First-principles data

formula & case & method & remark & result \\
\hline
interstitial boron just below the Si/Ti-terminated (0001) surface of Ti₅Si₃ & 2.1 × 10¹⁴ B atoms/cm², most stable position down to a depth of 2.15 Å & rev-vdW-DF2 & - & largest host-lattice atomic displacement u_max 0.09 angstrom; lattice distortion energy of the host 0.08 eV \\
TS for inward diffusion of H at Ru(101̄0) & θ_H = 10.1 nm⁻² (7 atoms/cell), least-bound adatom between its lowest on-surface minimum and its lowest subsurface minimum at depth ≤ 2.15 Å, rest of the adlayer still adsorbed & rev-vdW-DF2 & - & Δr_max of the host atoms (due to all H in the cell) 0.27 angstrom; total strain energy of the substrate in the simulation cell, arising from all its H atoms 0.58 eV \\
Ni/Si-terminated NiSi(111) with F at the transition state for inward diffusion & axes b < a < c, the most weakly bound atom of an adsorbed layer of 5.2 F atoms/nm² (4 per cell), with the others left on the surface, between its most stable site on the surface and that up to 2.15 Å deep & rev-vdW-DF2 & a whole plane shifted sideways, so it may depend on the slab's size; the saddle leads to a state with another adatom moved & Δr_max of the host atoms (due to all F in the cell) 1.23 angstrom; total strain energy of the substrate in the simulation cell, arising from all its F atoms 2.42 eV \\
interstitial phosphorus under the surface of ferromagnetic nickel(100) & 1.8 phosphorus atoms per nm², in the most stable of the sites lying 2.15 to 4.3 Å under the surface & rev-vdW-DF2 & - & largest host-lattice atomic displacement u_max 0.42 angstrom; lattice distortion energy of the host 2.60 eV \\
TS for inward diffusion of F at Rh(100) & 1.7 F atoms/nm², between the most stable surface site and the most stable site 2.15–4.3 Å below the surface & rev-vdW-DF2 & the saddle leads to a state with a displaced host atom & largest host-lattice atomic displacement u_max 0.84 angstrom; lattice distortion energy of the host 3.00 eV \\
subsurface interstitial F under the Mo(111) surface & the most weakly bound atom of an adsorbed layer of 5.8 F atoms/nm² (3 per cell), with the others left on the surface, most stable site up to 2.15 Å deep & rev-vdW-DF2 & - & Δr_max of the host atoms (due to all F in the cell) 1.22 angstrom; total strain energy of the substrate in the simulation cell, arising from all its F atoms 3.57 eV \\
subsurface interstitial O under the Si/Ti-terminated TiSi(210) surface & axes b < c < a, 1.0 O atoms/nm², most stable site up to 2.15 Å deep & rev-vdW-DF2 & a host atom moved far off its site & largest host-lattice atomic displacement u_max 1.22 angstrom; lattice distortion energy of the host 1.47 eV \\
TS for inward diffusion of H at Al-terminated NiAl(100) & hydrogen coverage 1.5 nm⁻², connecting the most favorable sites on the surface and at most 2.15 Å beneath it & rev-vdW-DF2 & - & largest host-lattice atomic displacement u_max 0.26 angstrom; lattice distortion energy of the host 0.37 eV \\
TS for inward diffusion of S at Si-terminated CoSi₂(111) & sulfur coverage 2.0 nm⁻², connecting the most favorable sites on the surface and at most 2.58 Å beneath it & rev-vdW-DF2 & the saddle leads to a state with a displaced host atom & largest host-lattice atomic displacement u_max 0.61 angstrom; lattice distortion energy of the host 1.92 eV \\
N absorbed interstitially just under the (110) surface of Cu & 1.8 nitrogen atoms per nm², in the most stable of the sites lying 2.15 to 4.3 Å under the surface & rev-vdW-DF2 & - & largest host-lattice atomic displacement u_max 0.18 angstrom; lattice distortion energy of the host 0.45 eV \\
TS for inward diffusion of S at Si-terminated ZrSi₂(021) & axes c < a < b, 1.6 S atoms/nm², between its most stable site on the surface and that up to 2.58 Å deep & rev-vdW-DF2 & - & largest host-lattice atomic displacement u_max 1.10 angstrom; lattice distortion energy of the host 3.02 eV \\
subsurface interstitial F under the Ru/Si-terminated CsCl-type RuSi(110) surface & 1.4 F atoms/nm², most stable site up to 2.15 Å deep & rev-vdW-DF2 & a host atom moved far off its site; metastable, as a structure with a displaced host atom lies lower & largest host-lattice atomic displacement u_max 1.26 angstrom; lattice distortion energy of the host 3.55 eV \\
Al/Ru-terminated RuAl(110) with N at the transition state for inward diffusion & N at 1.3 at./nm², between its strongest binding sites 0 to 2.15 Å and 2.15 to 4.3 Å under the surface & rev-vdW-DF2 & - & largest host-lattice atomic displacement u_max 0.69 angstrom; lattice distortion energy of the host 1.37 eV \\
transition state for diffusion of H into the Mo/Si-terminated tetragonal MoSi2(110) surface & H at 1.9 at./nm², between its strongest binding sites 0 to 2.15 Å and 2.15 to 4.3 Å under the surface & rev-vdW-DF2 & - & largest host-lattice atomic displacement u_max 0.20 angstrom; lattice distortion energy of the host 0.45 eV \\
subsurface interstitial H under the Si-terminated C49-TiSi₂(021) surface & axes a < c < b, 1.2 H atoms/nm², most stable site 2.37 to 4.73 Å deep & rev-vdW-DF2 & the real surface would probably be partly covered by its own adatoms & largest host-lattice atomic displacement u_max 0.19 angstrom; lattice distortion energy of the host 0.19 eV \\
atomic H on the TiN(100) surface & 1.4 H atoms/nm², most stable site & rev-vdW-DF2 & run without spin, though it may be magnetic & largest host-lattice atomic displacement u_max 0.22 angstrom; lattice distortion energy of the host 0.40 eV \\